Computed values

Compound	Symmetry	Case	Method	Remark	Result
Ag-In-Sn compound AgInSn	P4mm	P = 4 GPa	AM05	-	electronic density of states near the Fermi level (within about 0.2 eV) 0.413 states/eV per atom
Ti2ZrTaW4Si4	Amm2	-	r2SCAN+SOC	-	cell volume per atom 15.2 Å3/atom
Co-Ag-Ru compound Co4AgRu5	P4/mmm	-	PET-OMat-S (machine-learned potential)	-	formation energy from the elements 0.27 eV/atom
Mn-Co-Pt-Ni compound Mn2CoPtNi2	P4mm	-	r2SCAN	doubtful	cell volume per atom 12.6 Å3/atom
FrCrSe2 (francium chromium selenide)	R-3m	-	PBEsol	doubtful	conduction-band effective mass 0.29 m₀
PbSn2MgTe4	Pmm2	-	PET-OMAD-S (machine-learned potential)	-	polycrystalline shear modulus in the Voigt-Reuss-Hill approximation 22.72 GPa; VRH Young's modulus 57.91 GPa; νH 0.274; longitudinal wave speed cL in a polycrystal 3.311 km/s; transverse wave speed cT in a polycrystalline solid 1.847 km/s; Debye temperature from elastic constants 195.9 K
FeSnPb	Ima2	spins alternating (001) planes	BLYP	-	theoretical band gap 0.00 eV
Nb-W-Mo compound NbW5Mo	Fmm2	(010) in-plane biaxial strain of -2%	HSE06	-	electronic density of states near the Fermi level (within about 0.2 eV) 0.321 states/eV per atom
Na2BeGeP2	P3m1	-	PBEsol	-	polycrystalline shear modulus in the Voigt-Reuss-Hill approximation 25.57 GPa; VRH Young's modulus 64.96 GPa; elastic constant C11 138.8 GPa; elastic constant C12 32.42 GPa; elastic constant C13 12.78 GPa
Cu2SiSe4	I-42m	(110) in-plane biaxial strain of +0.8%	LDA	-	electronic density of states near the Fermi level (within about 0.2 eV) 0.802 states/eV per atom
MnAu8Cu2	C2/m	-	r2SCAN	-	lattice parameter along the a axis 14.33 Å; b-axis lattice constant 4.075 Å; lattice constant c 6.466 Å; calculated density 16.27 g/cm^3; mean nearest-neighbour (NN) spacing 2.733 Å; β angle of the conventional unit cell 108.1 °
K3Na2AuO2Te	P-4m2	-	r2SCAN	-	orientationally averaged effective hole mass (harmonic average) 1.551 m₀
Mg-Au-Ag compound Mg3AuAg2	P4/mmm	-	SevenNet-0 (machine-learned potential)	-	minimum optical phonon frequency ω_min at the Γ point (imaginary modes negative) 58.00 cm^-1
ordered Hf0.25Ti0.75Si	Pmmm	uniaxial [100] strain of -1%	PBEsol	-	electronic density of states near the Fermi level (within about 0.2 eV) 0.571 states/eV per atom; strain energy per atom 0.677 meV per atom; σ_uniaxial (tensile > 0) -1.198 GPa
Sc3InAlN5 (scandium indium aluminum nitride)	R3m	(10-10) in-plane biaxial strain of +0.75%	r2SCAN	doubtful	conduction-band effective mass 0.50 m₀
Mo-Rh compound Mo3Rh	Pm-3n	(110) in-plane biaxial strain of +0.75%	r2SCAN	-	calculated density 10.55 g/cm^3; mean nearest-neighbour (NN) spacing 2.554 Å; shortest center-to-vertex distance in the Rh coordination polyhedron 2.762 Å; longest Rh bond length in the first coordination shell 2.789 Å; out-of-plane strain ε⊥ for the (110) orientation -0.741 %
Sr3SiH2	Cmcm	-	HSE06	-	calculated density 3.203 g/cm^3; mean nearest-neighbour (NN) spacing 2.570 Å; lattice parameter along the a axis 9.390 Å; b-axis lattice constant 12.47 Å; lattice constant c 5.189 Å; average Si-site bond length (8 nearest neighbors) 3.419 Å
Tl2ZnF4 (thallium zinc fluoride)	I4/mmm	(001) in-plane biaxial strain of -1%	HSE06	-	theoretical smallest direct gap 4.854 eV; median optical transition energy E_med 8.749 eV; strain energy per atom 1.036 meV per atom; average in-plane stress (tensile positive) -0.763 GPa
ZnN6 (zinc nitride)	C2	P = 4 GPa	PBEsol	-	cell volume per atom 11.9 Å3/atom
Ni5GaP (nickel gallium phosphide)	P4/mmm	fixed Pd5GaP cell	HSE06	-	bulk modulus 31 GPa
Zn5SnSe4Te2	Pmm2	-	LDA	doubtful: it includes the strain energy of another functional's geometry	formation energy from the elements -0.07 eV/atom
Ti-Co-Pt compound TiCo6Pt5	Cmmm	-	r2SCAN	doubtful	electronic density of states near the Fermi level (within about 0.4 eV) 0.827 states/eV per atom; electron spin polarization in an energy window around EF -54.45 %; maximum local spin moment 1.976 μB
In2Ga2P3Sb	Cm	-	r2SCAN	-	formation energy from the elements -0.27 eV/atom
Ti-Zn-Sn compound Ti6ZnSn	P4/mmm	-	PBEsol+DMFT	-	theoretical band gap 0.00 eV